With r2SCAN+rVV10//rev-vdW-DF2, we obtain for the elementary step TiF4(ads) + Al(ads) → TiF3(ads) + AlF(ads) on Al-terminated Al3Ti(110) at a precoverage of 17.1 Al nm⁻² (supercell area of 1.4 nm²) (remark: the same calculation in rev-vdW-DF2 missed its lab check on clean surfaces' barriers; the surface itself rearranges; the layer rearranges into a higher form than its reference, and a lower one may exist; a structure isn't fully relaxed; the barrier may be too low, as DFT didn't follow the whole path; DFT didn't follow the whole path) an E_act vs. separately adsorbed reactants of 0.09 eV.

Calculations on the reaction Hf(N(CH3)2)3N* + H* → Hf(N(CH3)2)2N* + HN(CH3)2* on Hf/N-terminated HfN(100) with optB88-vdW//rev-vdW-DF2 (remark: the same calculation in rev-vdW-DF2 missed its lab check; a much lower path may exist) yield an E_act vs. separately adsorbed reactants of 2.33 eV.

Calculations on the surface reaction CH2CH2I* + O* ⟶ CH2ICH* + OH* on the W(110) slab with rev-vdW-DF2 (remark: this method missed its lab check; the path's real top is probably higher; only an estimate, as no saddle converged; the top lies below the separated reactants or products) yield an E_act vs. separately adsorbed reactants of 0.48 eV.

Calculations on c-[CCH2CHCHCCHCHCH]* + O* → c-[CCHCHCHCCHCHCH]* + OH* on Rh(100) with optB88-vdW//rev-vdW-DF2 (remark: the same calculation in rev-vdW-DF2 missed its lab check) yield an E_act vs. separately adsorbed reactants of 0.94 eV.

With rev-vdW-DF2, we obtain for 1,5-cyclooctadiene* + O* → cyclo[CH2CH2CHCHCH2CHCHCH]* + OH* over Ir(100) (cod: 1,5-cyclooctadiene) (remark: this method missed its lab check) an E_act vs. separately adsorbed reactants of 0.99 eV.

With rev-vdW-DF2, we obtain for the surface reaction BH3(ads) + I(ads) → BH2(ads) + HI(ads) on Mo(321) bearing 6.3 preadsorbed I per nm² (supercell area of 1.11 nm²) (remark: this method missed its lab check on clean surfaces' barriers; the barrier may be too high, as the path starts above the reactants' lowest state; the layer rearranges into a higher form than its reference, and a lower one may exist) an E_act vs. separately adsorbed reactants of 2.21 eV and a transition-state destabilisation relative to the clean surface, both energies referenced to the gas (positive = less stable) of 1.20 eV.

With RPBE//rev-vdW-DF2, we obtain for the reaction Cu(CH3CH(CH2)CH3)* + H* → Cu* + CH3CH(CH3)CH3* on Al/Cu-terminated η2-CuAl(001) (axes b < c < a) (remark: a lower minimum lies just before the saddle) an E_act vs. separately adsorbed reactants of 0.94 eV.

Calculations on the reaction MoOCl4* + SiCl3* → MoOCl3* + SiCl4* on Mo/Si-terminated tetragonal MoSi2(110) with rev-vdW-DF2 (remark: this method missed its lab check) yield an E_act vs. separately adsorbed reactants of 0.64 eV.

Calculations on the reaction AlCl3* + NiCl2* → AlCl4* + NiCl* on Al-terminated Ni2Al3(10-11) with r2SCAN+rVV10//rev-vdW-DF2 (remark: the same calculation in rev-vdW-DF2 missed its lab check) yield an E_act vs. separately adsorbed reactants of 1.23 eV.

Calculations on the surface reaction CCHCH2CHCCHCHC* + O* ⟶ CCHCHCHCCHCHC* + OH* on the Pt(111) slab with rev-vdW-DF2 (remark: this method missed its lab check) yield an E_act vs. separately adsorbed reactants of 1.53 eV.

Calculations on the elementary step Nb(CH3)3Cl2(ads) + H(ads) → Nb(CH3)2Cl2(ads) + CH4(ads) on Si-terminated NbSi2(10-12) at a precoverage of 9.8 H nm⁻² (supercell area of 1.53 nm²) with r2SCAN+rVV10//rev-vdW-DF2 (remark: the same calculation in rev-vdW-DF2 missed its lab check on clean surfaces' barriers; the layer rearranges into a higher form than its reference, and a lower one may exist) yield an E_act vs. separately adsorbed reactants of 0.47 eV and a transition-state destabilisation relative to the clean surface, both energies referenced to the gas (positive = less stable) of 0.64 eV.

Calculations on the elementary step TiF4* + SiCl3* → TiF3* + SiCl3F* on Si/Ti-terminated Ti5Si3(0001) with RPBE//rev-vdW-DF2 (remark: the program warned about an electronic state; the barrier may be too low, as DFT didn't follow the whole path; a much lower path may exist) yield an E_act vs. separately adsorbed reactants of 1.34 eV.